- InZnRhSr in R3m, rhombohedral, Rh_In^{×}, 32-atom supercell: r²SCAN+SOC (remark: doubtful: the average over energy may be far from the value at the Fermi level itself, and can even change the other way) DOS near EF (about ±0.4 eV) 0.560 states/eV per atom
- CaYLuO4 in Cmc21: PBEsol cell volume per atom 13.5 Å^3/atom
- AlTi2C MAX phase, vanadium replacing Al, 1/8 substitution: HSE06 DOS near EF (about ±0.4 eV) 0.336 states/eV per atom, spin polarization near EF 4.93 %, total magnetic moment per cell 1.761 Bohr magnetons, largest atomic spin magnetic moment 2.333 Bohr magnetons
- CuAg(001) surface in P21/m, monoclinic, 6.0 Å slab: r2SCAN surface energy γ 1.23 J/m²
- Ga3ZnAg4La2 in P-4m2, tetragonal: r2SCAN DOS near EF (about ±0.4 eV) 0.603 states/eV per atom
- PdSe(101) surface in P42/mmc, tetragonal, 6.3 Å slab: HSE06 (remark: doubtful: it includes the strain energy of another functional's geometry) surface energy γ 0.53 J/m²
- GaIn6As3Sb4 in Cm, monoclinic: PET-MAD-S 1.6+D3(BJ) (machine-learned potential) bulk modulus K 49 GPa
- AsTe2 in C2/m, monoclinic: PBEsol cell volume per atom 29.2 Å^3/atom
- SnCo2Ti(110) surface in P4/mmm, tetragonal, 6.5 Å slab: r2SCAN DOS near EF (about ±0.2 eV) 0.620 states/eV per atom, spin polarization near EF 0.66 %, largest atomic spin magnetic moment 1.201 Bohr magnetons
- FeRhNi6 in P-6m2, neutral Ni vacancy (site 2 of 2), 24-atom cell: HSE06 DOS near EF (about ±0.4 eV) 0.247 states/eV per atom, spin polarization near EF -12.22 %, total magnetic moment per cell 27.37 Bohr magnetons, largest atomic spin magnetic moment 3.454 Bohr magnetons
- PdZr2Si2(100) surface in Immm, orthorhombic, 7.6 Å slab: r2SCAN mean nearest-neighbour distance 2.548 Å, film thickness t from the outermost nuclear positions 5.792 Å, smallest interatomic separation 2.372 Å
- Li3HTeO4 in P21/m, Pb substituting for Li (site 1 of 2), 1 in 12: r²SCAN+D3(BJ) substitutional energy 4.65 eV